Computed values

## TaNbAsP (Imm2), (100) surface, 6.7 Å film
PBE results
remark: doubtful: it includes the strain energy of another functional's geometry
surface energy: 2.38 J/m2

## magnesium tin sulfide Mg2SnS3 (#71), (0 1 0) surface, 5.5 Å thin film
SevenNet-l3i5 (machine-learned potential) results
surface energy: 0.09 J/m2

## half-Heusler MgCuBi (F-43m), (110) surface, 9.0 Å film
PBEsol results
surface energy: 0.71 J/m2

## intermetallic Pd4Au3Ag2In3(0 1 0) surface (#44), 12.6 Å thin film
PBE results
surface energy: 0.94 J/m2

## GaAlNP (P3m1), (11-20) surface, 5.2 Å film
MS2 results
remark: doubtful: it includes the strain energy of another functional's geometry
surface energy: 0.75 J/m2

## MnAu2 (I4/mmm), (001) surface, 17.4 Å film
r2SCAN results
remark: doubtful: it includes the strain energy of another functional's geometry
surface energy: 1.31 J/m2

## TiTaAl4 (Amm2), (010) surface, 3.9 Å film
SevenNet-l3i5 (machine-learned potential) results
surface energy: 1.65 J/m2

## L12 AuPd3(1 1 1) surface, 9.1 Å thin film
PBE results
remark: doubtful: it includes the strain energy of another functional's geometry
surface energy: 1.16 J/m2

## tetragonal WSi2(1 0 1) surface (#139), 6.0 Å thin film
MACE-MPA-0 (machine-learned potential) results
surface energy: 2.18 J/m2

## intermetallic AgCuAl(1 0 0) surface (#12), 13.1 Å thin film
EAM (force field) results
surface energy: 1.38 J/m2

## corundum-type Ti2O3(10-11) surface, 4.2 Å thin film
PBEsol results
surface energy: 1.54 J/m2

## cobalt nickel germanide CoNiGe2 (#31), (0 1 0) surface, 10.7 Å thin film
PET-OMat-S (machine-learned potential) results
surface energy: 1.90 J/m2

## tin germanide Sn4Ge3 (#12), (0 0 1) surface, 6.2 Å thin film
PBEsol results
remark: doubtful: it includes the strain energy of another functional's geometry
surface energy: 0.41 J/m2

## C40 TaGe2(0001) surface, 6.7 Å thin film
r2SCAN+rVV10 results
remark: doubtful: it includes the strain energy of another functional's geometry
surface energy: 2.16 J/m2

## intermetallic TaMn2Al(1 1 0) surface (#225), 6.3 Å thin film
PBEsol results
surface energy: 2.72 J/m2

## cobalt boride Co2B (#140), (1 0 1) surface, 6.4 Å thin film
LDA results
remark: doubtful: it includes the strain energy of another functional's geometry
surface energy: 3.64 J/m2

## tantalum niobium oxide TaNbO5 (#31), (1 0 0) surface, 3.8 Å thin film
PET-OMAD-S (machine-learned potential) results
surface energy: 0.61 J/m2

## intermetallic MnFe2CoNi2(0 0 1) surface (#10), 6.1 Å thin film
PBE results
surface energy: 1.85 J/m2

## cobalt nickel silicide CoNiSi2 (#31), (0 1 0) surface, 5.2 Å thin film
PBEsol results
surface energy: 2.84 J/m2

## AlB2-type VB2 (P6/mmm), (11-20) surface, 7.5 Å film
r2SCAN results
remark: doubtful: it includes the strain energy of another functional's geometry
surface energy: 3.20 J/m2

## hafnium nickel silicide HfNi2Si2 (#139), (1 0 0) surface, 3.7 Å thin film
PET-OMAD-S (machine-learned potential) results
surface energy: 2.17 J/m2

## In2NAs(11-20) surface (#156), 7.7 Å thin film
PET-OMat-S (machine-learned potential) results
surface energy: 0.20 J/m2

## GeSiO4 (Cmmm), (010) surface, 6.1 Å film
SevenNet-0 (machine-learned potential) results
surface energy: 0.72 J/m2

## TiAuAg2 (P4/mmm), (110) surface, 7.1 Å film
EAM (force field) results
surface energy: 1.04 J/m2